DFT results

A neutral Cu-on-Ag antisite (site 1 of 3) in AgCu2 (space group Cm) (36-atom cell, Cu-rich) was studied in r2SCAN+D3(BJ), where its formation energy equals 0.38 eV.

Neutral H_i in Sn4Ir (space group C2/m) (supercell size: 30 atoms, chemical potential limit: Ir-rich) was studied in PBEsol, where its formation energy equals 0.40 eV.

Within OFR2, a neutral Au-on-Nb antisite in NbAu2 (space group I4/mmm) (27-atom cell, Nb-rich) (remark: doubtful: it includes the strain energy of another functional's geometry) is found to have a formation energy of 1.25 eV.

Neutral Sr_Rh (site 3 of 3) in Rh4YSr2Sb3 (space group P-4m2) (30-atom host supercell, chemical potentials taken from the elemental phases) was studied in MACE-MPA-0 (machine-learned potential), where its formation energy equals 2.89 eV.

Neutral Zr_i in TaZrHfS6 (space group P312) (27-atom host supercell, chemical potentials taken from the elemental phases) was studied in OFR2 (remark: doubtful: it includes the strain energy of another functional's geometry), where its formation energy equals -2.06 eV.

Neutral Sb_Ga (next to 4 P) in ordered In0.4Ga0.6P0.6Sb0.4 (space group Cm) (30-atom host supercell, chemical potentials taken from the elemental phases) was studied in r2SCAN, where its formation energy equals 1.71 eV.

Within r2SCAN, neutral Va_O (2-fold site) in VPbO3Cl (space group Pnma) (48-atom host supercell, chemical potentials taken from the elemental phases) is found to have a formation energy of 2.82 eV.

Within AM05, neutral As_i in ScAs (scandium monoarsenide) (space group P6_3/mmc) (supercell size: 32 atoms, chemical potential limit: Sc-rich) (remark: doubtful: it includes the strain energy of another functional's geometry) is found to have a formation energy of 4.22 eV.